Computed values

compound, space group, system, theory, remark, ²⁹Si a_iso [MHz], ²⁹Si anisotropic HFCC A_aniso (A∥ = A_iso + 2A_aniso) [MHz]
c-elemental silicon, -, "N(i)-As(Si), charge +1, spin 1/2, about C1 symmetry, nucleus: Si with 4 Si at 2.37 to 2.46 Å, 3.3 Å from the atom with the most spin", HSE, this charge is never the stable one; the isotropic part lacks core polarization, -105, -4.26
beta-trisilicon tetranitride, -, "N(Si), charge 0, spin 1/2, about C1 symmetry, nucleus: Si with 4 N at 1.72 to 1.79 Å, 2.76 Å from the atom with the most spin", PBEsol on HSE06 geometries, the isotropic part lacks core polarization, -6.25, -1.47
alpha-quartz silicon(IV) oxide, "P3_221, No. 154", "O(i)-As(Si), charge 0, spin 1/2, about C1 symmetry, nucleus: Si with 4 O at 1.60 to 1.61 Å, 3.57 Å from the atom with the most spin", PBEsol on HSE06 geometries, the isotropic part lacks core polarization, 2.97, -0.27
4H-SiC, P63mc, "Al on Si's site next to a vacancy of C, 4H polytype, charge -2, spin 1/2, on the hexagonal site of Si and the quasi-cubic site of C, about Cs symmetry, nucleus: Si with 4 C at 1.87 to 1.90 Å, 3.13 Å from the atom with the most spin, mean of 2 alike", PBEsol on HSE06 geometries, "rough, as it's sensitive to the k-mesh; the isotropic part lacks core polarization", -10.2, -2.25